Q: What does DFT (r2SCAN) give for MoRu3Ni2 [Amm2] (+1% uniaxial strain along [100])?
A: The cell parameter a is 4.285 Å, the lattice constant b is 2.671 Å, the c lattice constant is 13.64 Å, the crystal density is 10.99 g/cm^3, the average nearest-neighbor distance is 2.588 Å and the distance from molybdenum to the closest atom in its first coordination shell is 2.560 Å.